[r2SCAN-D4//ωB97X-D3(BJ)] prereactive complex in the gas-phase abstraction reaction of RhH(CO)4 with OH forming Rh(CO)4 and H2O, spin-1/2 state (remark: not checked against measurements): relative enthalpy ΔH at 298 K (isolated reactants taken as zero) = -50.9 kJ mol⁻¹